Calculated properties

formula, method, remark, shortest Zr-Zr distance [Å]
(31-43) twin boundary of HCP Zr, r2SCAN meta-GGA, may depend on the cell's size, 2.84